| Crystal | System | Functional | Remark | Result |
|---|---|---|---|---|
| bcc Mo(111) under a thin melt-quenched SiO2 layer | layer of 39 atoms per nm², mean of 2 samples, 155 Å² surface cell | r2SCAN + Boltzmann transport | this method missed its lab check; a learned potential made the layer | 1 − p, with p the Fuchs specularity parameter (0 for specular reflection) 0.875; (ρ − ρ_bulk)·d per surface of a thick film 10.11 μΩ cm nm |
| D513 Cu2Al3(11-20) with a flat, clean surface | p(1×1) cell | r2SCAN + Boltzmann transport | this method missed its lab check on pure metals | 1 − p, with p the Fuchs specularity parameter (0 for specular reflection) 0.295; excess resistivity × film thickness per surface, thick-film limit, mean over current directions 8.37 μΩ cm nm; resistivity size-effect coefficient per surface, Δρ × t, thick-film limit, transport along [0001] 11.29 μΩ cm nm; resistivity size-effect coefficient per surface, Δρ × t, thick-film limit, transport along [11̄00] 5.43 μΩ cm nm; 1 - p, unrelaxed (0 for a specular surface) 0.267; surface-scattering contribution to the resistivity–thickness product per surface, thick-film limit, for fully diffuse scattering (p = 0) 28.42 μΩ cm nm |
| O-covered hcp Ru(112̄0), coverage of one O atom per surface cell | surface cell area 80 Å² | PBEsol + Boltzmann transport | the same calculation in r2SCAN missed its lab check | 1 − p, with p the Fuchs specularity parameter (0 for specular reflection) 0.714; excess resistivity × film thickness per surface, thick-film limit, mean over current directions 5.52 μΩ cm nm; resistivity size-effect coefficient per surface, Δρ × t, thick-film limit, transport along [0001] 2.97 μΩ cm nm; resistivity size-effect coefficient per surface, Δρ × t, thick-film limit, transport along [11̄00] 8.09 μΩ cm nm; diffuse scattering cross-section per defect, σ_diff 7.8 Å²; rise in ρd above the clean-surface value, normalised to one defect per nm² 0.60 μΩ cm nm |
| Si-terminated PtSi(001) surface, MnP structure type, atomically flat and clean | slab cut with (Pt) as the second layer, 0.66 Å beneath the top one, primitive surface mesh | r2SCAN + Boltzmann transport | this method missed its lab check on pure metals | 1 − p, with p the Fuchs specularity parameter (0 for specular reflection) 0.077; excess resistivity × film thickness per surface, thick-film limit, mean over current directions 1.92 μΩ cm nm; resistivity size-effect coefficient per surface, Δρ × t, thick-film limit, transport along [010] 3.55 μΩ cm nm; resistivity size-effect coefficient per surface, Δρ × t, thick-film limit, transport along [100] 0.29 μΩ cm nm; 1 - p, unrelaxed (0 for a specular surface) 0.095; surface-scattering contribution to the resistivity–thickness product per surface, thick-film limit, for fully diffuse scattering (p = 0) 24.80 μΩ cm nm |
| C54 TiSi2(001) with 3.8 O atoms per nm², deposited at random and annealed | mean of 2 samples, 157 Å² surface cell, with a the shortest axis and c the longest | r2SCAN + Boltzmann transport | this method missed its lab check on pure metals; the bare face reconstructs in this cell | 1 − p, with p the Fuchs specularity parameter (0 for specular reflection) 0.748; excess resistivity × film thickness per surface, thick-film limit, mean over current directions 12.28 μΩ cm nm; resistivity size-effect coefficient per surface, Δρ × t, thick-film limit, transport along [100] 13.33 μΩ cm nm; resistivity size-effect coefficient per surface, Δρ × t, thick-film limit, transport along [010] 11.23 μΩ cm nm |
| fluorite AuAl2(110) with a flat, clean surface | 153 Å² surface cell | PBEsol + Boltzmann transport | the same calculation in r2SCAN missed its lab check on pure metals; the bare face reconstructs in this cell | 1 − p, with p the Fuchs specularity parameter (0 for specular reflection) 0.289; excess resistivity × film thickness per surface, thick-film limit, mean over current directions 5.07 μΩ cm nm; resistivity size-effect coefficient per surface, Δρ × t, thick-film limit, transport along [11̄0] 3.40 μΩ cm nm; resistivity size-effect coefficient per surface, Δρ × t, thick-film limit, transport along [001] 6.70 μΩ cm nm; 1 - p, unrelaxed (0 for a specular surface) 0.229; surface-scattering contribution to the resistivity–thickness product per surface, thick-film limit, for fully diffuse scattering (p = 0) 17.57 μΩ cm nm |
| CsCl-type IrAl(110) with one surface Al vacancy per cell | 101 Å² surface cell | PBEsol + spin-orbit coupling + Boltzmann transport | the same calculation in r2SCAN missed its lab check on pure metals; a wider cell would probably scatter more | 1 − p, with p the Fuchs specularity parameter (0 for specular reflection) 0.325; excess resistivity × film thickness per surface, thick-film limit, mean over current directions 14.09 μΩ cm nm; resistivity size-effect coefficient per surface, Δρ × t, thick-film limit, transport along [001] 9.69 μΩ cm nm; resistivity size-effect coefficient per surface, Δρ × t, thick-film limit, transport along [11̄0] 18.36 μΩ cm nm; diffuse scattering cross-section per defect, σ_diff 13.3 Å²; rise in ρd above the clean-surface value, normalised to one defect per nm² 5.77 μΩ cm nm |
| Al/Mo-terminated A15 Mo3Al(100) with a flat, clean surface | p(1×1) cell | LAK + Boltzmann transport | the same calculation in r2SCAN missed its lab check on pure metals | 1 − p, with p the Fuchs specularity parameter (0 for specular reflection) 0.079; excess resistivity × film thickness per surface, thick-film limit, mean over current directions 2.71 μΩ cm nm; surface-induced resistivity increment times thickness, Δρs·d, per surface (thick film, transport along the lower-resistivity of two orthogonal surface axes) 2.63 μΩ cm nm; thick-film (ρ − ρ_bulk)·d per surface for current along the more resistive of two perpendicular in-plane axes 2.78 μΩ cm nm; 1 - p, unrelaxed (0 for a specular surface) 0.075; surface-scattering contribution to the resistivity–thickness product per surface, thick-film limit, for fully diffuse scattering (p = 0) 34.14 μΩ cm nm |